Simulation summary

Formula & Case & Method & Remark & Result \\
\hline
amorphous indium gallium zinc oxide with an atomic ratio of In:Ga:Zn = 1:1:2 & Zn atom (bonded to 4 O; 2.66 Å from the defect) at interstitial H (charge -1; as H on metal; nearest metals Zn at 1.7 Å, In at 1.9 Å, Zn at 2.7 Å, Ga at 2.9 Å and Zn at 3.4 Å) & HSE06 on r²SCAN geometries & such values missed their lab check; a learned potential made the glass; usually not the lowest form at this charge; includes a lasting rearrangement of the glass & ⁶⁷Zn quadrupole coupling C_Q (eQV_zz/h) 27.2 MHz \\
NH$_{3}$ on an initially clean (111) surface of CoSi$_{2}$, topmost layers Si-Co-Si & coverage 0.91 per nm², intact & r²SCAN+rVV10 & not checked against measurements & energy of adsorption, negative when adsorption is favorable -1.19 eV \\